Computed values

Task: estimate the optB88-vdW result for HfZr3AlN3 (P-6m2).
Answer: heat of formation -1.76 eV/atom

Task: estimate the PBE+D3(BJ) result for WMo3S4Te4 (Pm) (+1% biaxial strain in the (001) plane).
Answer: calculated bandgap 0.00 eV

Task: estimate the GFN1-xTB (tight binding) result for 4H-silicon carbide (#186) ((0001) plane strained biaxially by -3%).
Answer: electron effective mass 0.52 m_0
Measurements on unstrained SiC (4H, P63mc) find an electron mass of 0.36 m_e (conductivity).

Q: What does PET-MAD-S 1.6 (machine-learned potential) give for tetragonal ZnIn2Te4 (zinc indium telluride) (#82) ((001) biaxial strain, ε∥ = +1.6%, ε⊥ = 0)?
A: The ΔE vs. the undeformed cell is 3.227 meV atom⁻¹ and the average in-plane stress (tensile positive) is 0.911 GPa.